reaction Rh(CH2CHCHCH2)Cp(g) + 9 O2(g) → Rh(s) + 9 CO2(g) + 11/2 H2(g) by optB88-vdW//rev-vdW-DF2 (remark: this method missed its lab check, putting depositions too far uphill) => electronic reaction energy -36.98 eV, reaction free energy with each gas at 1 bar (200 °C) -39.94 eV, reaction free energy with each gas at 1 bar (300 °C) -40.41 eV, reaction free energy with each gas at 1 bar (400 °C) -40.91 eV